- bare Cu(111), surface Cu atom (bonded to 9 Cu, and to Si of the adsorbate; level with the adsorbate-free surface's top heavy atom; one of 2 alike) beside reacted SiMe2Cl2 (split into C2H6ClSi (on Cu) and Cl (on Cu)), coverage 1.14 per nm²: PBEsol ΔSCF on r2SCAN+rVV10 geometries (remark: its lab check passed, but had no case like this; other products may be lower) core-level Cu 2p3/2 binding energy (from the Fermi level, calibrated to one measured line) 932.85 eV, core-level Cu 2p3/2 binding-energy shift (relative to the substrate's own line) 0.04 eV